formula & case & functional & remark & energy of the defect at the boundary minus that of the same defect in bulk NiAl [eV] \\
\hline
diffusion of the pair of substitutional Ag and a vacancy on Ni sites along the Σ5 (310)[001] symmetric tilt grain boundary in CsCl-type NiAl & - & DFT (r2SCAN) & not checked against measurements & -1.57 \\
diffusion of the interstitial O along the coincidence interface of NiAl(110) with O-terminated α-quartz SiO2(0001) & 15:8 lattice match, 30° rotation, strains of 2.9% and 0.8% in SiO2 & RPBE & the same calculation in r2SCAN missed its lab check; an idealized interface; some host atoms leave their sites in the lowest form & -3.08 \\